Computed values

MoP [P-6m2, no. 187]; PET-OMAD-S (machine-learned potential); lowest optical phonon at the zone centre (negative if imaginary) 397.0 cm⁻¹
AlCu2BSe4 [I-4, no. 82], [001] axis strained uniaxially by -1.5%; HSE06; lowest optical phonon at the zone centre (negative if imaginary) 64.49 cm⁻¹
Al4InSb5 [I-4, no. 82]; PET-OMAD-S (machine-learned potential); lowest optical phonon at the zone centre (negative if imaginary) 61.97 cm⁻¹; mean lattice thermal conductivity at 300 K 15.33 W/(m K); lattice thermal conductivity across the c axis at 300 K 15.76 W/(m K); lattice thermal conductivity along the c axis at 300 K 14.47 W/(m K); mean lattice thermal conductivity at 300 K with a single isotope of each element 15.46 W/(m K)
GaB4P5 [R3m, no. 160]; PET-OMat-S (machine-learned potential); lowest optical phonon at the zone centre (negative if imaginary) 90.74 cm⁻¹
InRh2Ba [R-3m, no. 166]; HSE06; lowest optical phonon at the zone centre (negative if imaginary) 45.01 cm⁻¹
Ir3CoSb4S4 [R3, no. 146]; PBEsol; lowest optical phonon at the zone centre (negative if imaginary) 103.8 cm⁻¹
ScCuS2 [I-42d, no. 122], in the unit cell of CuInS2; r2SCAN; lowest optical phonon at the zone centre (negative if imaginary) 67.77 cm⁻¹
PtPd6Ag [Fm-3m]; PBEsol; lowest optical phonon at the zone centre (negative if imaginary) 94.29 cm⁻¹; electron-phonon coupling constant λ 0.284; electrons' mean free path at 300 K 7.524 nm
GaAl3O6 [Pc, no. 7], [010] axis strained uniaxially by -2%; r2SCAN; lowest optical phonon at the zone centre (negative if imaginary) 174.6 cm⁻¹; mean electronic relative permittivity 3.421; long-wavelength refractive index (mean over directions) 1.850
CuLi4Br5 [R3m, no. 160]; r2SCAN; lowest optical phonon at the zone centre (negative if imaginary) 22.80 cm⁻¹; mean electronic relative permittivity 3.027; long-wavelength refractive index (mean over directions) 1.740; birefringence (extraordinary less ordinary index) -0.048
Ca3Sb2S4Te2 [R-3m], -1.5% biaxial strain in the (0001) plane; rVV10; lowest optical phonon at the zone centre (negative if imaginary) 25.21 cm⁻¹
Ag4Au [I4/m, no. 87], P = 2.5 GPa; r2SCAN; lowest optical phonon at the zone centre (negative if imaginary) 89.88 cm⁻¹
GaAl3InCuO8 [R3m, no. 160], under biaxial strain of -0.5% in the (0001) plane; r2SCAN; lowest optical phonon at the zone centre (negative if imaginary) 87.97 cm⁻¹
Na2RbAs [Fm-3m, no. 225]; AM05; lowest optical phonon at the zone centre (negative if imaginary) 76.46 cm⁻¹
rock-salt GaN, under biaxial strain of -3% in the (111) plane; PBEsol; lowest optical phonon at the zone centre (negative if imaginary) 301.3 cm⁻¹
MgNa2GeTe4 [I-4, no. 82]; r2SCAN (remark: doubtful: it relaxed to a cell whose proportions differ from the given one's by over 8%); lowest optical phonon at the zone centre (negative if imaginary) 33.87 cm⁻¹; mean electronic relative permittivity 5.572; long-wavelength refractive index (mean over directions) 2.361